Simulation summary

We ran HSE06 + SOC on the Mg0.6875Zn0.3125Se/ZnTe0.4375Se0.5625 heterojunction, strained to InP (001) and found that its conduction-band edge of the second layer above that of the first layer is -0.020 eV, its valence-band edge of the first layer above that of the second layer is -1.090 eV, its theoretical bandgap of the first layer is 2.995 eV and its theoretical bandgap of the second layer is 1.885 eV.
When MoS2(0001) (P6_3/mmc) covered by TiGe2(010) (Fddd) is calculated with r²SCAN+rVV10 with HSE06 band edges (remark: this method failed a lab check: a barrier's change between two metals on one substrate), the Schottky barrier height for electrons is 0.42 eV and the Schottky barrier height for holes is 1.03 eV.
We ran r²SCAN+rVV10 on OsAs2(010) (Pnnm) with a SrAl4O7(100) (C2/c) overlayer and found that its ideal work of separation is 0.75 J/m², its minimum atom–atom distance between film and substrate is 2.29 angstrom and its interface dipole potential step ΔV is -1.06 eV.
When Si(001) covered by ScB2 is calculated with r²SCAN with HSE06 band edges (remark: this method failed its lab check), the Schottky barrier height for electrons is 0.23 eV and the Schottky barrier height for holes is 0.89 eV.